According to r²SCAN+rVV10 with HSE06 band edges, the rock-salt MgO(100)/tetragonal BaCu2O2(101) heterojunction has a valence offset (film less substrate) of -1.28 eV and a conduction offset (film less substrate) of 2.83 eV. According to HSE06 with r²SCAN's spin-orbit shift, a PbFI/HfSSe van der Waals heterostructure has a calculated lower sheet's gap of 1.41 eV and a calculated upper sheet's gap of 2.77 eV. According to r²SCAN+rVV10 with HSE06 band edges, the tetragonal Sr3Ti2O7(001)/cubic KCl(100) heterojunction has a valence offset (film less substrate) of 2.30 eV and a conduction offset (film less substrate) of -0.840 eV. According to r²SCAN+rVV10, cubic K2PdCl6(110) covered by fcc Al(110) has a shortest distance across of 2.19 Å and an interface dipole of -2.18 eV. At the r2SCAN level, Pd13Au3 [Amm2, no. 38] shows a work of adhesion to MgO(001) by r2SCAN of 0.93 J/m². According to r²SCAN+rVV10, monoclinic ZnWO4(010) covered by fcc Al(111) has a shortest distance across of 1.87 Å and an interface dipole of 0.0447 eV. According to r²SCAN+rVV10 with HSE06 band edges, rhombohedral BaNiF6(11-20) with a fcc Al(110) overlayer (remark: this method failed a lab check: a barrier's change between two metals on one substrate) has an electron barrier of 0.517 eV and a hole barrier of 3.46 eV. According to r²SCAN+rVV10, TiN(001) on a NaTaO3(010) substrate has a spacing of 2.13 Å. At the r²SCAN+rVV10 level, V(110) on a Sr-terminated SrHfO3(101) substrate (remark: this method failed a lab check: a work of adhesion's change between two substrates) shows a work of separation of 1.49 J/m², a work of adhesion (at most twice the metal's surface energy) of 1.49 J/m² and a contact angle of 119 degrees. According to r²SCAN+rVV10 with HSE06 band edges, the cubic Cs2TeCl6(111)/hexagonal ZnS(10-10) [4H polytype] heterojunction has a valence offset (film less substrate) of -1.30 eV and a conduction offset (film less substrate) of -1.56 eV. At the r²SCAN+rVV10 with HSE06 band edges level, a MgI2/PtSTe van der Waals heterostructure (remark: this method failed a lab check: barrier for holes) shows a hole barrier from the lower sheet into the upper of 1.84 eV. According to r²SCAN+rVV10, Fm-3m Ir(111) on P63mc CdS(10-10) has a shortest distance across of 2.38 Å and an interface dipole of 0.811 eV. According to r²SCAN+rVV10 with HSE06 band edges, a WTe2/W0.5Mo0.5Se2 van der Waals heterostructure (remark: this method failed a lab check: barrier for holes) has a hole barrier from the lower sheet into the upper of -0.699 eV. At the r²SCAN+rVV10 level, rock-salt lutetium monotelluride [Fm-3m, no. 225] shows an energy of formation of -1.26 eV/atom. According to r²SCAN+rVV10 with HSE06 band edges, orthorhombic Sb2Se3(101) with a cubic VN(100) overlayer (remark: this method failed a lab check: a barrier's change between two metals on one substrate) has an electron barrier of 0.283 eV and a hole barrier of 1.06 eV. At the r²SCAN+rVV10 level, LiN3 (lithium azide) [C2/m, no. 12] shows a density of 1.95 g/cm³, an energy above competing phases of 51 meV/atom and a cohesive energy of 4.22 eV/atom. Experiment gives LiN3 (C2/m) a density of 1.83 g/cm³ (298 K). At the r²SCAN+rVV10 with HSE06 band edges level, the rhombohedral RbLaO2(10-14)/cubic Si(110) heterojunction, coincidence cell 4 shows a valence offset (film less substrate) of -2.99 eV and a conduction offset (film less substrate) of 0.641 eV. At the r²SCAN+rVV10 level, P4/mmm BaNb7O9(001) on P-3m1 Ta2C(01-11) shows a work of separation of 2.09 J/m², a shortest distance across of 2.11 Å and a contact potential of -1.59 eV. At the r²SCAN+rVV10 with HSE06 band edges level, F-43m BP(110) on I-42d AgGaTe2(101) shows a valence offset (film less substrate) of -0.580 eV and a conduction offset (film less substrate) of 0.312 eV. According to r²SCAN with HSE06 band edges, Sc3Au on amorphous SiO2 (remark: a learned potential made the glass; doubtful) has a hole barrier of 5.86 eV. According to r²SCAN+rVV10 with HSE06 band edges, Pm-3m Rb3AuO(110) on Fm-3m CaF2(110) has a valence offset (film less substrate) of 4.92 eV and a conduction offset (film less substrate) of -3.60 eV. According to r²SCAN+rVV10, a MoS2/HfSe3 van der Waals heterostructure has a binding energy of 17.3 meV/Å², a spacing of 3.47 Å and an interface dipole of 0.0961 eV. According to r²SCAN+rVV10 with HSE06 band edges, a SnO/MoSe2 van der Waals heterostructure has an electron barrier from the lower sheet into the upper of 1.59 eV. According to r²SCAN+rVV10, X1-La2SiO5(10-1) covered by cubic Si(100) has a work of separation of 1.09 J/m², a shortest distance across of 1.72 Å and an interface dipole of 1.71 eV.